Computed values

With DFT-PBEsol, we obtain for Pt4Ag (I4/m) a V/N of 15.3 Å^3/atom.
With DFT-r2SCAN, we obtain for Zr<sub>3</sub>O<sub>4</sub> (Fmmm, orthorhombic) an a-axis lattice constant of 6.261 Å, a lattice parameter b of 6.302 Å, a lattice constant c of 8.792 Å, a density of 6.466 g/cm^3, a mean nearest-neighbor separation of 2.208 Å and an average distance from Zr to its 6 nearest neighbors of 2.222 Å.
With HISS, we obtain for a (11-20)-oriented surface of FeCo<sub>3</sub> (R-3m, rhombohedral) (film thickness 7.4 Å) (remark: doubtful) a workfunction of 4.20 eV.
With PET-MAD-S 1.6+D3(BJ) (machine-learned potential), we obtain for Ca2Sn2Se3S (I4/mmm) a v<sub>t</sub> (polycrystal) of 2.516 km s⁻¹ and a Debye characteristic temperature from elastic data of 282.6 K.
With DFT-PBEsol, we obtain for a (101) film of Nb5Al3 (about 11 Å thick, with Hf for the outermost Nb) a mean nearest-neighbor separation of 2.657 Å, a distance between the outermost atomic planes of 10.19 Å and a substituent–host nearest-neighbor distance in the film of 2.765 Å.
Calculations on a (100)-oriented surface of TiWO<sub>3</sub> (C2/m, monoclinic) (film thickness 10.4 Å) with DFT-PBEsol yield a surface energy σ of 1.35 J/m2.
With DFT-HSE06, we obtain for Hg substituting for Cu in SrYCuSeTe2 (Cmcm) (1 in 6) (remark: doubtful: it includes the strain energy of another functional's geometry) a ΔE<sub>sub</sub> of 1.79 eV.
With DFT-r2SCAN, we obtain for a (10-10)-oriented surface of Zr<sub>3</sub>PtNi<sub>2</sub>Zn<sub>3</sub> (P-62m, hexagonal) (film thickness 6.0 Å) a density of electronic states g(E) within roughly 0.2 eV on either side of the Fermi level of 0.932 states/eV per atom.
Calculations on CaOCl (C2/m, monoclinic) with r2SCAN+D3(BJ) yield a ΔE<sub>f</sub> of -2.49 eV/atom.
Calculations on Sc<sub>4</sub>ZrN<sub>4</sub> (I4/m, tetragonal) with PET-MAD-S 1.6 (machine-learned potential) yield a bulk modulus B<sub>0</sub> of 170 GPa.
Calculations on EuZn11 (I41/amd) with PET-OMat-S (machine-learned potential) yield a bulk modulus B<sub>0</sub> of 70 GPa.
Calculations on the (010) surface of Co5PdNi6 (Cmmm) (5.2 Å film) with EAM (force field) yield a surface energy σ of 1.98 J/m2.
Calculations on NbVB (I4/mmm, tetragonal) with rVV10+SOC yield a V/N of 12.3 Å^3/atom.
Calculations on Co<sub>4</sub>Pt<sub>5</sub>Cu (P4/mmm, tetragonal) with r2SCAN+rVV10 yield a density of electronic states g(E) within roughly 0.2 eV on either side of the Fermi level of 0.698 states/eV per atom, a spin polarization near the Fermi level of -56.59 % and a maximum spin magnetic moment on a single atom of 2.192 μ_B.
Calculations on a Nb atom occupying a vanadium lattice site in VIr<sub>2</sub>Co (P4/mmm, tetragonal) (substituted fraction x = 1/8) with AM05 (remark: doubtful: it includes the strain energy of another functional's geometry) yield a ΔE<sub>sub</sub> of -0.12 eV.
With DD-RSH-CAM, we obtain for a neutral Se vacancy (site 2 of 3) in Cd<sub>2</sub>Zn<sub>4</sub>S<sub>3</sub>Se<sub>3</sub> (Pmm2, orthorhombic) (supercell size: 24 atoms) a computed largest E<sub>g</sub> near the Fermi energy of 2.252 eV and a computed occupied-unoccupied gap of 2.252 eV.
With DFT (LDA), we obtain for a Sb atom occupying a Se lattice site in 2H-TaSe<sub>2</sub> (P6<sub>3</sub>/mmc, hexagonal) (substituted fraction x = 1/16) (remark: doubtful: the cells may differ in a second way, such as a distortion that only some of them made, so their differences needn't come from the stated change) a density of electronic states g(E) within roughly 0.4 eV on either side of the Fermi level of 0.691 states/eV per atom.
With DFT-PBEsol, we obtain for a (110)-oriented surface of FeCoSb<sub>4</sub> (P2/m, monoclinic) (film thickness 5.6 Å) a mean nearest-neighbor separation of 2.468 Å, a geometric slab thickness excluding atomic radii of 3.237 Å and a minimum interatomic distance of 2.443 Å.
With DFT-PBEsol, we obtain for Ni substituting for Co in VCo2Ga (Fm-3m) (1 in 16) an a-axis lattice constant of 5.688 Å, an average distance from the impurity site to the 8 nearest atoms of 2.474 Å and a ΔV/V (per-atom volumes) of 0.202 %.
With DFT-HSE06, we obtain for ordered Cd<sub>0.75</sub>Zn<sub>0.25</sub>Te (Pmc2<sub>1</sub>, orthorhombic) a ΔE<sub>f</sub> of -0.59 eV/atom.
With HISS, we obtain for the (100) surface of Rb2NiBr5 (I4mm) (7.4 Å film) (remark: doubtful: it includes the strain energy of another functional's geometry) a surface energy σ of 0.10 J/m2.
Calculations on the (11-20) surface of V3WAl2C2 (P3m1) (5.8 Å film) with SOGGA (remark: doubtful: it includes the strain energy of another functional's geometry) yield a surface energy σ of 3.23 J/m2.
With DFT-HSE06, we obtain for a (100)-oriented surface of Ba<sub>2</sub>Sr<sub>3</sub>Pd (Immm, orthorhombic) (film thickness 8.8 Å) a density of electronic states g(E) within roughly 0.2 eV on either side of the Fermi level of 0.720 states/eV per atom.
With DFT-HSE06, we obtain for neutral In on the Al site in InGa<sub>3</sub>Al<sub>2</sub>P<sub>6</sub> (C2, monoclinic) (36-atom supercell, elemental reference states) (remark: doubtful: it includes the strain energy of another functional's geometry) an E<sub>f</sub> of 0.97 eV.